[PBEsol] Cd2ZnSe3 (P3m1), (11-20) surface, 10.5 Å film: electron affinity = 4.3 eV
[PBEsol+D3(BJ)] (0001)-oriented α-quartz SiO2 surface, 7.3-Å-thick slab: electron affinity = 4.7 eV [experiment: SiO2 (amorphous): electron affinity 0.9 eV (298 K)]
[HSE06] (010)-oriented Ba2PdPH surface (P21/m, monoclinic), 8.8-Å-thick slab: electron affinity = 1.3 eV
[LDA] strontium beryllium nitride SrBe2N2 (I4/mcm, tetragonal), (101) facet, 8.9-Å-thick slab: electron affinity = 2.4 eV
[HSE06+D3] tin tungsten molybdenum sulfide Sn2WMo2S10 (Cm, monoclinic), two-dimensional (2D) nanosheet, 1-layer-thick film: electron affinity = 5.2 eV
[HSE06] (001)-oriented CaSe2O5 surface (C2/c, monoclinic), 13.4-Å-thick slab: electron affinity = 2.4 eV
[HISS] strontium molybdenum nickel phosphide SrMoNiP2 (I-4m2, tetragonal), (100) facet, 3.9-Å-thick slab (remark: doubtful): electron affinity = 3.8 eV
[r2SCAN] (11-20)-oriented KBiSTe surface (R3m, rhombohedral), 6.4-Å-thick slab: electron affinity = 3.3 eV
[r²SCAN+D3(BJ)] yttrium bromide YBr3 (R-3, rhombohedral), two-dimensional (2D) nanosheet, 1-layer-thick film: electron affinity = 3.3 eV
[HSE06] rubidium lithium aluminum hydride Rb2LiAlH6 (Fm-3m, cubic), (110) facet, 8.4-Å-thick slab: electron affinity = 1.9 eV
[r²SCAN+D3(BJ)] Sn3S3Se2Te (Cm, monoclinic), two-dimensional (2D) nanosheet, 2-layer-thick film (remark: doubtful: the smearing may have much effect on the result): electron affinity = 5.8 eV
[PBEsol] (11-20)-oriented Al4N2PAs surface (P3m1, trigonal), 3.5-Å-thick slab: electron affinity = 3.2 eV
[PBEsol+U] VPO5, neutral vanadium on the P site in a sheet, supercell size: 28 atoms: electron affinity = 5.6 eV
[r2SCAN] sodium titanium oxide Na2TiO3, (001)-oriented film, approximately 8 Å thick, with Ag on the outermost Na sites: electron affinity = 3.5 eV
[HSE06] barium rhodium bismuth oxide BaRhBiO6 (P312, trigonal), (11-20) facet, 5.4-Å-thick slab: electron affinity = 5.6 eV
[rVV10] CrSeI (P21/m, monoclinic), two-dimensional (2D) nanosheet, 1-layer-thick film: electron affinity = 4.5 eV
[HISS] copper mercury indium telluride CuHgInTe3 (Cm, monoclinic), (010) facet, 6.7-Å-thick slab: electron affinity = 3.8 eV
[LDA] scandium bismuth sulfide Sc3BiS6 (P21/m, monoclinic), (010) facet, 7.5-Å-thick slab: electron affinity = 4.4 eV
[vdW-DF-cx] rubidium antimonide RbSb (P212121, orthorhombic), (100) facet, 10.8-Å-thick slab: electron affinity = 2.5 eV
[r2SCAN] AgBi2Se3Cl (P21/m), (010) surface, 4.1 Å film: electron affinity = 3.9 eV
[HISS] silver thallium chromium chloride AgTl2CrCl6 (C2/m, monoclinic), (010) facet, 6.9-Å-thick slab: electron affinity = 4.5 eV
[r2SCAN] barium tantalum oxide BaTa2O6 (P-31m, trigonal), (11-20) facet, 5.3-Å-thick slab: electron affinity = 1.7 eV
[PBEsol] (110)-oriented SrCO3 surface (Ama2, orthorhombic), 10.7-Å-thick slab: electron affinity = 1.3 eV
[PBEsol] AsP5, neutral P vacancy (site 4 of 5) in a sheet, 30-atom cell (remark: doubtful): electron affinity = 4.8 eV